Within PBE0-D3(BJ)/SMD//B3LYP-D4, the wet-etch step in which HF(aq) with HCl(aq) cleaves the Si-Si bond of Si(SiH3)F2-SiH3 (cluster model of Si) (with 3 extra water molecules treated explicitly, 1 mol L⁻¹ preassembled etchant, via an associative pathway) (remark: this method missed its lab check) is found to have a Gibbs energy of the reactant complex relative to the separated reactants (25 °C) of 24.8 kJ/mol, a Gibbs energy of the first transition state relative to the separated reactants (Si-F forms and H transfer, 25 °C) of 49.9 kJ/mol, a Gibbs energy of the intermediate relative to the separated reactants (adduct, 25 °C) of 45.0 kJ/mol, a Gibbs energy of the second transition state relative to the separated reactants (Si-Si breaks and H transfer, 25 °C) of 111.5 kJ/mol and a Gibbs energy of the product complex relative to the separated reactants (25 °C) of -75.4 kJ/mol.
the gas-phase reaction HfBr(OMe)3 → Hf(OMe)3 + Br was studied in r2SCAN-D4//PBE0-D3(BJ) (remark: not checked against measurements), where its bond dissociation enthalpy at 298 K equals 450.3 kJ/mol.
Substitutional Al on the Ga site (Al_{Ga}) in zinc-blende gallium monophosphide (space group F-43m, no. 216) (charge state q = 0) was studied in HSE06 (partly with r2SCAN force constants) + T-matrix and Boltzmann transport (remark: the same calculation in r2SCAN missed its lab check), where its lattice thermal conductivity at 300 K (1e17 defects/cm³) equals 114 W/(m K), its lattice thermal conductivity at 300 K (1e18 defects/cm³) equals 113 W/(m K), its lattice thermal conductivity at 300 K (1e19 defects/cm³) equals 109 W/(m K), its lattice thermal conductivity at 300 K (1e20 defects/cm³) equals 83.2 W/(m K) and its lattice thermal conductivity at 300 K (1e21 defects/cm³) equals 36.8 W/(m K).
Al in place of one Mo atom 0.1 Å below the Mo/Si-terminated tetragonal MoSi2(110) surface was studied in BEEF-vdW on rescaled rev-vdW-DF2 geometries (remark: the same calculation in rev-vdW-DF2 missed its lab check on pure metals), where its substitution energy (Al taken from solid Al, Mo returned to solid Mo) equals 0.82 eV and its segregation energy (from the like site 4.6 Å deep, negative if this site is favored) equals -2.44 eV.
Within ωB97M-V//ωB97X-D3(BJ), the gas-phase dissociative electron attachment e⁻ + Cu(acac)2 → Cu(acac)⁻ + acac (acac: acetylacetonato) (remark: not checked against measurements) is found to have a thermochemical threshold energy at 0 K of 2.73 eV.
Within r2SCAN with HSE06 band edges, substitutional Ta on the Al site (Ta_{Al}) in B3 aluminium arsenide is found to have a highest stable charge of 2 e and a lowest stable charge of 0.00 e.
Within binary-encounter-Bethe (BEB) theory on Hartree-Fock orbitals with an ωB97M-V threshold, gaseous SiCl3(acac) (name: (acetylacetonato)trichlorosilane) (remark: not checked against measurements) is found to have a total electron-impact ionization cross section at 10 eV of 0.0179 Å², a total electron-impact ionization cross section at 12 eV of 0.491 Å², a total electron-impact ionization cross section at 15 eV of 2.71 Å², a total electron-impact ionization cross section at 20 eV of 7.73 Å², a total electron-impact ionization cross section at 30 eV of 15.6 Å² and a total electron-impact ionization cross section at 50 eV of 22.7 Å².
the reaction CH3C(C)CH3* + O* → CH3C(C)CH2* + OH* on the W(110) surface was studied in rev-vdW-DF2, where its C-H distance in the transition state (breaking bond) equals 1.54 Å, its H-O distance in the transition state (forming bond) equals 1.14 Å, its magnitude of the transition state's imaginary frequency (rigid slab) equals 1002 cm-1, its net Bader charge on the adsorbate in the transition state equals -1.71 e and its zero-point correction to the forward barrier equals -0.12 eV.
the reaction H2O2 + SiH(OH)(AsH2)(SiH3) → H2O + Si(OH)2(AsH2)(SiH3) in aqueous solution (undissociated solutes at 1 mol L⁻¹ in pure water, no explicit solvent molecules) was studied in LC-ωPBE-D3(BJ)/SMD//B3LYP-D4 (remark: checked against only a few measurements), where its Gibbs energy of reaction at 25 °C equals -436.6 kJ/mol.
an O vacancy holding one H in amorphous In-Zn oxide (In:Zn = 1:1) (mean over sites) was studied in HSE06 + transition-state theory with r2SCAN prefactors (remark: a learned potential made the glass; not checked against measurements; in r2SCAN it would probably ionise first at some sites), where its log10 of the lowest-barrier hop's rate per second (charge +1, from H on metal to a hydroxyl, at 100 °C) equals -2.5, its log10 of the lowest-barrier hop's rate per second (charge +1, from H on metal to a hydroxyl, at 250 °C) equals 1.9 and its log10 of the lowest-barrier hop's rate per second (charge +1, from H on metal to a hydroxyl, at 400 °C) equals 4.5.
Within r2SCAN molecular dynamics, one impact of a neutral 14.3 eV Xe atom on clean (111) surface of platinum (angle to normal: 45°, impact parameters: 1.08 Å and 1.87 Å (two top-layer Pt atoms), slab temperature: 0 K, depth origin: topmost host atom, positive downward) (remark: one trajectory, not a mean) is found to have a gain in potential energy (at 315.3 fs) of 3.05 eV.
rutile TiO2 with 1 Zr for Ti in 8 formula units ((110) film clamped to the lattice of IrO2, space group P1, the ideal rutile cell's axes a ≤ b) was studied in r2SCAN+rVV10 (remark: not checked against measurements; for one orientation of the dopants; undoped rutile TiO2 comes out much too soft; includes local shifts around the defects), where its mean polar displacement of Ti along a equals 0.010 Å, its mean polar displacement of Ti along b equals 0.008 Å and its mean polar displacement of Ti along c equals 0.119 Å.
Within transition-state theory on rev-vdW-DF2//r2SCAN+rVV10 (no better than guessing on published processes), the initial uptake of tricarbonyl(trimethylenemethane)ruthenium after the inhibitor butanal (100 Pa; a layer with a one-molecule gap in each cell wherever it stays) on Ru(0001) (clean) vs. a-TiO2 (4.1 OH nm⁻²) (precursor pressure at the surface 10 Pa) (remark: this method missed its lab check on sticking probabilities; first steps on ideal surfaces, not a film's selectivity; one patch of a glass that a learned potential made; this approach missed its lab check on selectivity; uptake on Ru(0001) is rough; uptake on TiO2 is rough) is found to have a log10 of the uptake rate on Ru(0001) over that on TiO2 (150 °C) of 5.6 and a log10 of the uptake rate on Ru(0001) over that on TiO2 (250 °C) of 5.4.
Within r2SCAN on r2SCAN+rVV10 geometries, a freestanding Hf0.5Zr0.5O2 membrane with (001) faces and 12 cation layers, derived from the polar oIII polymorph (Pca2_1) (spontaneous polarization along c, Hf/Zr/Hf/Zr plane sequence, 2 H2O/26 Å² adsorbed on each face, 1 H⁺/26 Å² shifted from the + face to the − face) (remark: not checked against measurements; rough, as the bare film leaves this phase) is found to have an energy change from the bare film (per cell, taking up H2O, negative if favorable) of -6.412 eV.
Within r2SCAN ΔSCF on HSE06 geometries, an N atom (bonded to 2 Si at 1.63 to 1.64 Å with an angle of 144°; 2.7 Å into the amorphous Si3N4 from the interface) in a stack of (111)Si/Si3N4 structure (remark: atoms' shifts narrowly missed their lab check; one small model of the interface) is found to have a core-level N 1s binding-energy shift (relative to the mean line inside the amorphous Si3N4) of -2.24 eV.
The reaction Si-C + HF → Si-F + H-C of one molecule with one Si-C bond in hydrogenated amorphous silicon carbon nitride (SiCN:H) with 39 at.% H (model composition Si36N22C28H54) (single typical site: bond length 1.89 Å, Si under attack with 3 N and 1 C neighbors, departing C with 2 H and 2 Si neighbors and angles to the bond of 107°, 110° and 115°) was studied in r2SCAN+rVV10 (remark: barely checked against measurements; the glass is a bond-switching model; probably about 0.2 eV too low, to judge by coupled cluster on molecules), where its transition-state energy (relative to the free gas and the empty glass) equals 1.69 eV and its activation barrier (from the molecule's lowest state beside the bond) equals 2.10 eV.